Simulation summary

According to PBEsol0, CsRbI2 (#166) has a computed max. energy gap near EF of 5.424 eV and a computed occupied-unoccupied gap of 5.424 eV.
At the DFT-HSE06 level, a neutral N antisite on the Ga site in ScGaN2 (#166) (28-atom cell) shows a computed max. energy gap near EF of 2.053 eV and a computed occupied-unoccupied gap of 2.053 eV.
At the DFT-PBEsol level, GaSi11N16 (#6) (remark: doubtful: the moment doesn't fit the electron count, so bands are partly filled on this k-mesh) shows a computed max. energy gap near EF of 4.027 eV and a computed occupied-unoccupied gap of 0.000 eV.
According to DFT-PBE, Mo3S5Se (#8) has a computed max. energy gap near EF of 0.738 eV and a computed occupied-unoccupied gap of 0.738 eV.
At the HSEsol level, ZrSnS4 (#10) shows a computed max. energy gap near EF of 0.553 eV and a computed occupied-unoccupied gap of 0.553 eV.
Experimentally, undoped Si (Fd-3m) has a band gap of 1.17 eV (indirect). According to GFN1-xTB (tight binding), substitutional P in diamond cubic silicon (1 in 32) has a computed max. energy gap near EF of 0.478 eV and a computed occupied-unoccupied gap of 0.000 eV.
According to DFT-PBE, WMoO4 (#187) has a computed max. energy gap near EF of 0.390 eV and a computed occupied-unoccupied gap of 0.390 eV.
Experiment gives undoped SrSe (NaCl type, Fm-3m) a band gap of 3.81 eV (single crystal, 2 K, indirect, X conduction band to Γ valence band). At the DFT-PBE level, As incorporated on the Se sublattice in NaCl-type strontium selenide (1 in 16) shows a computed max. energy gap near EF of 1.768 eV and a computed occupied-unoccupied gap of 0.000 eV.